DFT results

w-AlN, Ge(Al)–Si(Al), charge 0 / DFT (r2SCAN) / Bader charge of one N atom 1.6 Å from the defect center -2.38 e / Bader charge of one N atom 2.2 Å from the defect center -2.20 e / mean QTAIM charge q(N) of 2 atoms 2.3 Å from the centre of the defect -2.40 e / Bader charge of one Al atom 2.6 Å from the defect center 2.42 e / mean QTAIM charge q(N) of 2 atoms 3.2 Å from the centre of the defect -2.20 e / Bader charge of one N atom 3.3 Å from the defect center -2.39 e
bare β-Si3N4(10-10), surface N atom (bonded to 3 Si; 2.0 Å below the adsorbate-free surface's top heavy atom; one of 2 alike) beside intact adsorbed BCl3, coverage 0.76 per nm² / r2SCAN on r2SCAN+rVV10 geometries (remark: at best metastable, as a reacted form is lower; a bond of the surface opens) / Bader charge on N in the ground state -2.31 e / Bader charge of N with the core hole (hole charge included) -1.75 e / max–min spread in initial-state N 1s chemical shifts among like atoms 0.06 eV
wurtzite GaN (P6₃mc), point defect K(Ga), charge -2, atom: N with 3 Ga at 1.85 to 1.86 Å and 1 K at 2.41 Å, 2.4 Å from the defect / DFT (r2SCAN) / ground-state Bader charge of N -1.64 e / shift in the QTAIM atomic charge of N from its value in the defect-free crystal -0.03 e
bare Ru(0001) slab, N atom (bonded to 2 C and Ta) of intact adsorbed Ta(NtBu)(NEt2)3, coverage 0.63 per nm² / r2SCAN on r2SCAN+rVV10 geometries / Bader charge on N in the ground state -1.24 e / Bader charge of N with the core hole (hole charge included) -1.18 e / screening electrons gained by the adsorbate with the core hole (Bader count, which overstates charge transfer) 0.72
hydroxylated (001) surface of anatase TiO₂ with 4.7 terminal OH groups per nm², N atom (in C7H11NTi; bonded to 2 C and Ti) of the adsorbed product of the step O-H* + O-Ti(C5H5)(NMe2)2* → (O)2Ti(C5H5)(NMe2)* + HNMe2 (earlier: TiCp(NMe2)3 binds at O-H and loses NMe2 as HNMe2), coverage 0.78 per nm² / r2SCAN on r2SCAN+rVV10 geometries (remark: the real surface's full reconstruction is left out; the product may have lower forms) / Bader charge on N in the ground state -1.22 e / Bader charge of N with the core hole (hole charge included) -1.18 e / screening electrons gained by the adsorbate with the core hole (Bader count, which overstates charge transfer) 0.24
(101) face of alpha-cristobalite (SiO₂) bearing 4.9 fluorine atoms per square nanometer, N atom (bonded to 2 C and Zr, and to Si of the surface) of intact adsorbed Zr(NMe2)4, coverage 0.61 per nm² / r2SCAN on r2SCAN+rVV10 geometries (remark: at best metastable, as a reacted form is lower) / Bader charge on N in the ground state -1.47 e / Bader charge of N with the core hole (hole charge included) -1.31 e / screening electrons gained by the adsorbate with the core hole (Bader count, which overstates charge transfer) 0.15
adsorbate-free Ge(100) with buckled Ge-Ge dimers in a p(2×2) arrangement, N atom (in C6H18HfN3; bonded to 2 C and Hf) of the adsorbed product of the step Hf(NMe2)3* → Hf(NMe2)2* + NMe2* (earlier: Hf(NMe2)4 dissociates at its bond to NMe2), coverage 0.78 per nm² / r2SCAN on r2SCAN+rVV10 geometries (remark: the product may have lower forms; less sure, as electrons probably drifted into a level that the hole pulls down) / Bader charge of N with the core hole (hole charge included) -1.20 e / screening electrons gained by the adsorbate with the core hole (Bader count, which overstates charge transfer) 0.40
hydroxylated m-ZrO₂(1̄11) slab with 4.5 bridge-bonded OH per nm² of surface, N atom (bonded to 2 C and Hf) of intact adsorbed HfCp(NMe2)3, coverage 0.75 per nm² / r2SCAN on r2SCAN+rVV10 geometries (remark: partly dissociated, with a bond stretched by over 18%; at best metastable, as a reacted form is lower; a bond of the surface opens) / Bader charge on N in the ground state -1.28 e / Bader charge of N with the core hole (hole charge included) -1.20 e / screening electrons gained by the adsorbate with the core hole (Bader count, which overstates charge transfer) 0.19
4H-SiC (P6₃mc), Ti(Si)–Nᵢ, 4H polytype, charge -1, on the Si site with 4 C at 1.88 to 1.89 Å and the C site with 4 Si at 1.88 to 1.90 Å, atom: N with 1 C at 1.38 Å, 1 Si at 1.63 Å and 1 Ti at 1.83 Å, part of the defect / DFT (r2SCAN) / ground-state Bader charge of N -1.71 e
bare monoclinic-phase HfO₂ (1̄11) substrate, N atom (bonded to 2 N, and to Hf of the surface) of intact adsorbed benzotriazole, coverage 0.76 per nm² / r2SCAN on r2SCAN+rVV10 geometries (remark: at best metastable, as a reacted form is lower; less sure, as electrons probably drifted into a level that the hole pulls down) / Bader charge of N with the core hole (hole charge included) -0.42 e / screening electrons gained by the adsorbate with the core hole (Bader count, which overstates charge transfer) 0.20
chlorinated α-Al₂O₃(0001) (5.1 terminal Cl/nm², 5.1 bridging OH/nm²), N atom (in C6H18N3Zr; bonded to 2 C and Zr, and to Al of the surface) of the adsorbed product of the step O-H* + Zr(NMe2)4 → O-Zr(NMe2)3* + HNMe2, coverage 0.73 per nm² / r2SCAN on r2SCAN+rVV10 geometries (remark: the product may have lower forms) / Bader charge on N in the ground state -1.49 e / Bader charge of N with the core hole (hole charge included) -1.31 e / screening electrons gained by the adsorbate with the core hole (Bader count, which overstates charge transfer) 0.18
bare β-Ga2O3(010), N atom (bonded to O of the surface) of reacted NF3 (split into NO (with O from the slab, with no bond to the surface) and 3 × F (on Ga)), coverage 0.73 per nm² / r2SCAN on r2SCAN+rVV10 geometries (remark: the surface is metastable, as it has a lower form; other products may be lower) / Bader charge on N in the ground state 0.87 e
clean (100)-oriented TiN surface, surface N atom (bonded to 5 Ti, and to C of the adsorbate; level with the adsorbate-free surface's top heavy atom) beside intact adsorbed COS, coverage 0.86 per nm² / r2SCAN on r2SCAN+rVV10 geometries / Bader charge on N in the ground state -1.65 e / Bader charge of N with the core hole (hole charge included) -1.42 e
h-BN (P63/mmc), Be on B's site next to N on B's site, at the measured lattice, charge +1, atom: N with 3 N at 1.30 to 1.37 Å, part of the defect / DFT (r2SCAN) / ground-state Bader charge of N 0.07 e
pristine NiSi(010) in the Pnma setting with b as the smallest lattice parameter, N atom (bonded to 2 C and Ta, and to Ni of the surface) of intact adsorbed Ta(NtBu)(NEt2)3, coverage 0.44 per nm² / r2SCAN on r2SCAN+rVV10 geometries (remark: the thin slab distorts; the surface is metastable, as it has a lower form) / Bader charge on N in the ground state -1.20 e / Bader charge of N with the core hole (hole charge included) -1.16 e / screening electrons gained by the adsorbate with the core hole (Bader count, which overstates charge transfer) 0.52